Computed values

r2SCAN+rVV10 run on HfZrC2 (P3m1), Ta substituting for Zr (site 2 of 3), 1 in 9 finished: density of states within about 0.4 eV of the Fermi energy = 0.137 states/eV per atom
DFT (r2SCAN) run on In2ScAg3 (P4/mmm) finished: cell length a = 3.674 Å, lattice parameter c = 9.034 Å, mass density = 8.143 g cm⁻³, ⟨d_NN⟩ = 2.965 Å, mean Ag–neighbor distance (8 nearest neighbors) = 2.993 Å
hybrid DFT (HSE06) run on PdAuAgIn (I4̄m2), (100) face, 4.2 Å film finished: vacuum work function = 4.37 eV
rVV10 run on GaSnTe (C2/m) finished: atomic volume = 33.7 Å³ per atom
DFT (r2SCAN) run on MgCd3S4 (P-4m2), Al substituting for Mg, 1 in 4 finished: cell length a = 4.123 Å, lattice parameter c = 11.65 Å, average distance from the impurity site to the 4 nearest atoms = 2.291 Å, ΔV_atom/V_atom = 0.244 %
hybrid DFT (HSE06) run on Pt₂Ag₃ (P4₂/m), (110) face, 8.9 Å film finished: density of states within about 0.2 eV of the Fermi energy = 0.413 states/eV per atom
vdW-DF-cx run on Mg₃La₃Ir₂Au (P6̄2m), (101̄0) face, 6.5 Å film (remark: doubtful: it includes the strain energy of another functional's geometry) finished: surface formation energy = 1.41 J/m²
DFT (r2SCAN) run on Be6NiZn (R-3m), (11-20) surface, 7.3 Å film finished: density of states within about 0.2 eV of the Fermi energy = 0.255 states/eV per atom
DFT (PBEsol) run on MgCd4S3Te2 (I-4m2), (100) surface, 4.3 Å film finished: calculated direct band gap = 1.567 eV
MACE-MPA-0 (machine-learned potential) run on Mg₁₄MnBi (P6̄m2), neutral Mn antisite on the Mg site (Mn_Mg) (next to 10 Mg and 2 Mn), 32-atom cell, from the pure elements finished: formation enthalpy = 0.82 eV
DFT (r2SCAN) run on NbNi3, (0001) film, about 13 Å thick finished: vacuum work function = 4.92 eV
hybrid DFT (HSE06) run on ScInCr₂O₈ (P3̄m1) (remark: doubtful: two programs disagree under PBEsol) finished: formation energy from the elements = -1.88 eV/atom